MoPt2Se4Te2 [P-3m1] was studied in HSE, where its net spin moment equals 0.3 μB/atom.

Within GGA-PBEsol, SrMn2As2 [P-3m1] (at the lattice parameters of SrMn2P2) is found to have a net spin moment of 0.8 μB/atom.

Within r²SCAN, CaCrMnP2 [I-4m2] (biaxially strained by +3% in the (100) plane, cell otherwise fixed) is found to have a net spin moment of 0.9 μB/atom.

gadolinium vanadate [I4_1/amd] was studied in LDA+U, where its net spin moment equals 1.2 μB/atom.

Within LDA, MoTeS4 [P2/m] (biaxially strained by +3% in the (100) plane, cell otherwise fixed) is found to have a net spin moment of 0.2 μB/atom.

Within GGA-PBEsol, La2FeAlO6 [I4/m] (-1.5% biaxial strain in the (001) plane) (remark: not the ground state; doubtful: two programs disagree under PBEsol) is found to have a net spin moment of 0.5 μB/atom.

CuC4N2H4Cl2 [C2/m] (at 3 GPa) was studied in PBEsol+D3(BJ), where its net spin moment equals 0.1 μB/atom.

LiFeSn2O6 [R3] was studied in PBEsol+SOC (remark: not the ground state), where its net spin moment equals 0.5 μB/atom.

Within LDA, Co2AgAl [Fmmm] is found to have a net spin moment of 0.5 μB/atom.

Within LDA, Cu2NiSnS4 [I-4] is found to have a net spin moment of 0.1 μB/atom.

VCr2W3Pt6 [C2/m] was studied in GGA-PBEsol, where its net spin moment equals 0.3 μB/atom.

Ca3FeCu2O6 [C2/m] was studied in r²SCAN, where its net spin moment equals 0.3 μB/atom.